Nb10Si6N (P-31m) by r²SCAN -> volume 15.2 Å³/atom
NiMn3Zr2(20-25) surface (R-3m) by r²SCAN -> work function 3.67 eV
InCd3SbTe3(01-12) surface (R3m) by r2SCAN+rVV10 -> surface energy 0.43 J/m2
AgCsTe (Pmma) by r2SCAN+rVV10 -> bulk modulus 16 GPa